Computed values

| Compound | System | Theory | Remark | C 1s XPS binding energy referred to the vacuum level of the surface before adsorption and calibrated to a single measured peak [eV] |
|---|---|---|---|---|
| amorphous InGaZnO4 with 6.9 OH groups/nm² | C atom (bonded to H, 2 C and Mg; C-C 1.42 Å, C-Mg 2.34 Å; one of 5 alike) of intact adsorbed MgCp2, coverage 0.86 per nm² | HSE06 ΔSCF on r2SCAN+rVV10 geometries | its lab check passed, but had no case like this; one small patch, and a learned potential made the glass; the surface is metastable, as it has a lower form; partly dissociated, with a bond stretched by over 18%; a bond of the surface opens | 288.61 |